MS1 predicts that Fe replacing Pb (Fe_Pb) in scrutinyite (lead(IV) oxide) (25% Fe substitution) has a total spin magnetic moment of the cell of 2.02 Bohr magnetons and a maximum spin magnetic moment on a single atom of 1.635 Bohr magnetons.
PBEsol predicts that a neutral Ir interstitial in Ir2HgO6 (space group P-31m) (27-atom cell) (remark: doubtful: two programs disagree under PBEsol) has a total spin magnetic moment of the cell of 0.000 Bohr magnetons.
MS-PBEl gives a neutral He interstitial in Cu2InO4 (space group I41/a) (28-atom cell) (remark: doubtful: the smearing may have much effect on the result) a total spin magnetic moment of the cell of 3.988 Bohr magnetons.
optPBE-vdW gives Co replacing Ta (Co_Ta) in TaTe4 (tantalum tetratelluride) (space group Cccm) (site fraction 1/8) a total spin magnetic moment of the cell of 2.001 Bohr magnetons and a maximum spin magnetic moment on a single atom of 1.473 Bohr magnetons.
SCAN+rVV10 predicts that Ge replacing vanadium (Ge_V) in HfV2O7 (hafnium pyrovanadate) (space group Pa-3) (site fraction 1/8) has a total spin magnetic moment of the cell of 1 Bohr magnetons and a maximum spin magnetic moment on a single atom of 0.113 Bohr magnetons.
DD-r²SCANH predicts that neutral Cu at an interstitial site (Cu_i) in NaAlPH (space group P63mc) (cell size N_atoms = 72) (remark: doubtful) has a total spin magnetic moment of the cell of 1 Bohr magnetons.
MGGAC predicts that a neutral Rb vacancy defect (Vac_Rb) (site 1 of 3) in FrRb3Te2 (space group P-4m2) (cell size N_atoms = 24) has a total spin magnetic moment of the cell of 1.004 Bohr magnetons and a maximum spin magnetic moment on a single atom of 0.098 Bohr magnetons.
LDA gives a neutral Ca-on-As antisite (9-fold site) in CaMn6As4 (space group P-6m2) (33-atom cell) (remark: not the ground state; doubtful: the result may owe much to the strain of another method's geometry) a total spin magnetic moment of the cell of 52.21 Bohr magnetons and a maximum spin magnetic moment on a single atom of 3.421 Bohr magnetons.
r²SCAN+rVV10 predicts that a neutral C vacancy in C (space group P6/mmm) (72-atom cell) (remark: doubtful: the moment doesn't fit the electron count, so bands are partly filled on this k-mesh) has a total spin magnetic moment of the cell of 2.111 Bohr magnetons and a maximum spin magnetic moment on a single atom of 0.392 Bohr magnetons.
PBEsol gives Ta replacing In (Ta_In) in TlSe-type InGaTe2 (site fraction 1/8) (remark: doubtful: the moment doesn't fit the electron count, so bands are partly filled on this k-mesh) a total spin magnetic moment of the cell of 0.936 Bohr magnetons and a maximum spin magnetic moment on a single atom of 0.450 Bohr magnetons.
LDA predicts that Sb replacing Se (Sb_Se) (site 4 of 5) in Hf4S3Se5 (space group P3m1) (site fraction 1/20) (remark: doubtful: the moment doesn't fit the electron count, so bands are partly filled on this k-mesh) has a total spin magnetic moment of the cell of 0.560 Bohr magnetons and a maximum spin magnetic moment on a single atom of 0.251 Bohr magnetons.
LAK gives Sc replacing Nb (Sc_Nb) in Li3NbO4 (lithium orthoniobate) (space group I-43m) (site fraction 1/4) a total spin magnetic moment of the cell of 2 Bohr magnetons and a maximum spin magnetic moment on a single atom of 0.507 Bohr magnetons.
r²SCAN+D3(BJ) predicts that F replacing O (F_O) (2-fold site) in MgMoO4 (magnesium molybdate) (space group C2/c) (site fraction 1/24) has a total spin magnetic moment of the cell of 1 Bohr magnetons and a maximum spin magnetic moment on a single atom of 0.494 Bohr magnetons.
r²SCAN+D4 predicts that Sb substituting for S (next to 2 Cd and 2 Mg) in Mg2CdZn2S5 (space group I-4m2) (1 in 25) has a total spin magnetic moment of the cell of 1 Bohr magnetons and a maximum spin magnetic moment on a single atom of 0.311 Bohr magnetons.
LDA predicts that Sb replacing Te (Sb_Te) in KNaCu2Te2 (space group P-3m1) (site fraction 1/8) (remark: doubtful) has a total spin magnetic moment of the cell of 0.000 Bohr magnetons and a maximum spin magnetic moment on a single atom of 0.000 Bohr magnetons.
PBEsol gives neutral antisite Cu on the Y sublattice (Cu_Y) in LaYCu2O2Te2 (space group P4mm) (cell size N_atoms = 32) (remark: doubtful) a total spin magnetic moment of the cell of 0.221 Bohr magnetons and a maximum spin magnetic moment on a single atom of 0.157 Bohr magnetons.
r²SCAN gives a neutral Co vacancy defect (Vac_Co) in CoIn2O4 (cobalt indate) (space group Fd-3m) (cell size N_atoms = 28) a total spin magnetic moment of the cell of 11 Bohr magnetons and a maximum spin magnetic moment on a single atom of 2.953 Bohr magnetons.
r²SCAN+rVV10 gives a neutral Zn vacancy defect (Vac_Zn) (site 2 of 2) in Mg3CdZn2S6 (space group R3m) (cell size N_atoms = 48) a total spin magnetic moment of the cell of 1.914 Bohr magnetons and a maximum spin magnetic moment on a single atom of 0.420 Bohr magnetons.
r²SCAN predicts that In replacing Si (In_Si) (site 2 of 2) in Hf3Si3N8 (space group C2) (site fraction 1/6) has a total spin magnetic moment of the cell of 0.999 Bohr magnetons and a maximum spin magnetic moment on a single atom of 0.185 Bohr magnetons.
AM05 gives a neutral Co vacancy defect (Vac_Co) in MgCoCuO4 (space group Imma) (cell size N_atoms = 28) (remark: doubtful: the moment doesn't fit the electron count, so bands are partly filled on this k-mesh) a total spin magnetic moment of the cell of 7.123 Bohr magnetons and a maximum spin magnetic moment on a single atom of 0.831 Bohr magnetons.
PBEsol predicts that C replacing O (C_O) (6-fold site) in Ba3SrTa2O9 (space group P-3m1) (3.7% C substitution) has a total spin magnetic moment of the cell of 2 Bohr magnetons.
r²SCAN+D3(BJ) predicts that Al replacing Sn (Al_Sn) in Hf2ZrSnSe8 (space group P3m1) (site fraction 1/4) (remark: doubtful: the moment doesn't fit the electron count, so bands are partly filled on this k-mesh) has a total spin magnetic moment of the cell of 0.764 Bohr magnetons and a maximum spin magnetic moment on a single atom of 0.089 Bohr magnetons.
rSCAN predicts that Ru replacing Ta (Ru_Ta) (site 1 of 2) in triclinic bismuth tantalate (site fraction 1/4) has a total spin magnetic moment of the cell of 3 Bohr magnetons.
MVS gives a neutral Br vacancy defect (Vac_Br) (next to 1 Sc) in KNa2ScBr6 (space group R3) (cell size N_atoms = 40) a total spin magnetic moment of the cell of 1 Bohr magnetons and a maximum spin magnetic moment on a single atom of 0.338 Bohr magnetons.
LDA gives Cd replacing In (Cd_In) (site 4 of 4) in In2BAs3 (space group P3m1) (site fraction 1/16) (remark: doubtful) a total spin magnetic moment of the cell of 0.000 Bohr magnetons and a maximum spin magnetic moment on a single atom of 0.000 Bohr magnetons.
PBEsol predicts that neutral antisite In on the Pt sublattice (In_Pt) (next to 6 Ce and 3 In) in CePtIn (space group P-62m) (cell size N_atoms = 27) has a total spin magnetic moment of the cell of 1.93 Bohr magnetons and a maximum spin magnetic moment on a single atom of 0.268 Bohr magnetons.
WC predicts that B replacing C (B_C) (site 2 of 4) in NaC4N3 (sodium tricyanomethanide) (space group P-1) (12.5% B substitution) (remark: doubtful) has a total spin magnetic moment of the cell of 0.155 Bohr magnetons and a maximum spin magnetic moment on a single atom of 0.076 Bohr magnetons.
WC predicts that a neutral F vacancy defect (Va_F) in MgMnVP2O8F2 (space group P-1) (cell size N_atoms = 30) has a total spin magnetic moment of the cell of 13 Bohr magnetons and a maximum spin magnetic moment on a single atom of 4.440 Bohr magnetons.
TASK gives Sb replacing Se (Sb_Se) (site 1 of 3) in Cd4Se3Te (space group Pc) (site fraction 1/12) (remark: doubtful) a total spin magnetic moment of the cell of 0.999 Bohr magnetons.
r²SCAN predicts that Bi replacing Sn (Bi_Sn) (site 1 of 2) in BeZnSn2As4 (space group I-4) (site fraction 1/10) has a total spin magnetic moment of the cell of 1 Bohr magnetons and a maximum spin magnetic moment on a single atom of 0.099 Bohr magnetons.
optB88-vdW predicts that Bi replacing Mo (Bi_Mo) (site 4 of 4) in Mo2S3Te (space group Pmm2) (site fraction 1/8) (remark: doubtful) has a total spin magnetic moment of the cell of 0.224 Bohr magnetons and a maximum spin magnetic moment on a single atom of 0.064 Bohr magnetons.
vdW-DF2 predicts that N replacing O (N_O) (site 1 of 3) in ZnSiO3 (zinc metasilicate) (space group R3m) (8.33% N substitution) has a total spin magnetic moment of the cell of 1 Bohr magnetons and a maximum spin magnetic moment on a single atom of 0.517 Bohr magnetons.